Computed values

## rutile SnO2 (space group P42/mnm), -4.5% biaxial strain in the (001) plane
DFT-LDA results
computed smallest direct gap: 1.269 eV
lab value: unstrained SnO2 (rutile, P42/mnm): band gap = 3.7 eV (0 K)

## calcite CaCO₃
r²SCAN results
conduction-band effective mass: 1.90 m_0

## rhombohedral ordered Sc₀.₅In₀.₅N (space group R3m, rhombohedral)
r2SCAN+rVV10 results
harmonic mean of the directional hole effective masses: 0.920 m_0

## tetragonal ordered Ga₀.₅Al₀.₅N (space group P4/mmm, tetragonal), -3% uniaxial strain along [001]
GGA-PBEsol results
remark: without LO-TO splitting
highest phonon wavenumber at q = 0 (without LO–TO splitting): 708 cm⁻¹

## Ca2N (space group R-3m), -1.5% biaxial strain in the (0001) plane
PET-OMAD-S (machine-learned potential) results
lowest optical-branch frequency at the BZ center (negative for an imaginary mode): 178.8 cm⁻¹

## hexagonal ScAuGe (space group P6₃mc, hexagonal), +0.5% biaxial strain in the (0001) plane
DFT-LDA results
computed bandgap energy: 0.0 eV

## TaW2Mo (space group F-43m)
r²SCAN results
E_f: -0.1 eV/atom

## rhombohedral GeS (space group R3m, rhombohedral)
r²SCAN results
remark: doubtful: it relaxed to a cell whose proportions differ from the given one's by over 8%
conduction-band effective mass: 0.27 m_0